Compound & Symmetry & Case & Functional & Remark & out-of-plane strain ε$_{⊥}$ for the (0001) orientation [%] \\
\hline
Ba3Sb2O8 & R-3m & +1.2% biaxial strain in the (0001) plane & HSE06 hybrid DFT & - & -0.756 \\
GaAl4PSb4 & R3m & +2% biaxial strain in the (0001) plane & r2SCAN meta-GGA & - & -0.950 \\
arsenic selenide & R$\bar{3}$m & +3.6% (0001) biaxial strain & HSE06+D3 & - & -3.538 \\
Sn$_{2}$HfSiO$_{6}$ & R3 & -3% (0001) biaxial strain & r2SCAN+rVV10 & doubtful & 2.800 \\
scandium oxysulfide & P$\bar{3}$m1 & -1.5% (0001) biaxial strain & r2SCAN meta-GGA & - & 1.194 \\
Hf$_{2}$Mn$_{3}$Ga & R$\bar{3}$m & -0.5% (0001) biaxial strain & r2SCAN meta-GGA & - & 0.400 \\
hafnium tungstate & P$\bar{3}$m1 & -1.6% (0001) biaxial strain & HSE06+D3 & - & 2.853 \\
TaMoS3Te & P3m1 & -1% biaxial strain in the (0001) plane & r2SCAN+D3(BJ) & - & 0.383 \\
Ca$_{2}$LaNbO$_{6}$ & R3 & -1% (0001) biaxial strain & r2SCAN meta-GGA & - & 1.062 \\
NiSe2 & P-3m1 & -1.2% biaxial strain in the (0001) plane & r2SCAN+D3(BJ) & - & 1.535 \\
LaAuO2 & R-3m & +1% biaxial strain in the (0001) plane & HSE06 hybrid DFT & - & -0.718 \\
SnCdTe$_{2}$ & P3m1 & +3% (0001) biaxial strain & r2SCAN+rVV10 & - & -3.288 \\
SnSiGe2 & R3m & -1.5% biaxial strain in the (0001) plane & DFT (PBEsol) & - & 0.743 \\
Fe$_{3}$GaSi$_{2}$ & P6/mmm & +1.6% (0001) biaxial strain & r2SCAN meta-GGA & - & -0.738 \\
SnGeSi & P3m1 & -1% (0001) biaxial strain & r2SCAN meta-GGA & - & 0.421 \\
γ-MoC & P-6m2 & +2% biaxial strain in the (0001) plane & r2SCAN meta-GGA & - & -0.728 \\